r2SCAN+U+V run on KMn2AsS (space group Cmcm), element: Mn finished: average linear-response Hubbard U (r2SCAN) = 4.91 eV, r2SCAN linear-response inter-site V averaged over the ligands = 0.09 eV
r2SCAN+U+V run on MnCl2 (manganese chloride) (space group Pnnm), element: Mn finished: average linear-response Hubbard U (r2SCAN) = 4.70 eV, r2SCAN linear-response inter-site V averaged over the ligands = 0.14 eV
r2SCAN+U+V run on Li2Mg2V3F12 (space group P-31m), element: V finished: average linear-response Hubbard U (r2SCAN) = 5.36 eV, r2SCAN linear-response inter-site V averaged over the ligands = 1.47 eV
r2SCAN+U+V run on MnF3 (space group C2/c), element: Mn finished: average linear-response Hubbard U (r2SCAN) = 6.18 eV, r2SCAN linear-response inter-site V averaged over the ligands = 1.43 eV
r2SCAN+U+V run on Ba2MnIF5 (space group C2/m), element: Mn finished: average linear-response Hubbard U (r2SCAN) = 4.74 eV, r2SCAN linear-response inter-site V averaged over the ligands = 1.50 eV
r2SCAN+U+V run on K2CrF5 (space group P4/mmm), element: Cr finished: average linear-response Hubbard U (r2SCAN) = 4.91 eV, r2SCAN linear-response inter-site V averaged over the ligands = 1.65 eV
r2SCAN+U+V run on FeTaO4 (iron(III) tantalate) (space group I41md), element: Fe finished: average linear-response Hubbard U (r2SCAN) = 5.65 eV, r2SCAN linear-response inter-site V averaged over the ligands = 1.19 eV
r2SCAN+U+V run on KPdCrF6 (space group F-43m), element: Pd finished: average linear-response Hubbard U (r2SCAN) = 5.07 eV, r2SCAN linear-response inter-site V averaged over the ligands = 1.46 eV
r2SCAN+U+V run on NaTiF4 (space group P21/c), element: Ti finished: average linear-response Hubbard U (r2SCAN) = 4.72 eV, r2SCAN linear-response inter-site V averaged over the ligands = 1.51 eV
r2SCAN+U+V run on CoFe2F6 (space group P42/mnm), element: Fe finished: average linear-response Hubbard U (r2SCAN) = 5.73 eV, r2SCAN linear-response inter-site V averaged over the ligands = 1.06 eV
r2SCAN+U+V run on KVMoF6 (space group Cm), element: V finished: average linear-response Hubbard U (r2SCAN) = 6.54 eV, r2SCAN linear-response inter-site V averaged over the ligands = 1.95 eV
r2SCAN+U+V run on NiMnS2 (space group P63mc), element: Ni finished: average linear-response Hubbard U (r2SCAN) = 5.62 eV, r2SCAN linear-response inter-site V averaged over the ligands = 0.30 eV
r2SCAN+U+V run on NiFeO(PO4) (space group C2/c), element: Ni finished: average linear-response Hubbard U (r2SCAN) = 7.02 eV, r2SCAN linear-response inter-site V averaged over the ligands = 0.98 eV
r2SCAN+U+V run on VCl2 (vanadium(II) chloride) (space group Pnn2), element: V finished: average linear-response Hubbard U (r2SCAN) = 4.99 eV, r2SCAN linear-response inter-site V averaged over the ligands = 0.19 eV
r2SCAN+U+V run on Mn2FeF6 (space group P42/mnm), element: Fe finished: average linear-response Hubbard U (r2SCAN) = 5.68 eV, r2SCAN linear-response inter-site V averaged over the ligands = 1.08 eV
r2SCAN+U+V run on CoF3 (cobalt trifluoride) (space group C2/c), element: Co finished: average linear-response Hubbard U (r2SCAN) = 5.69 eV, r2SCAN linear-response inter-site V averaged over the ligands = 1.26 eV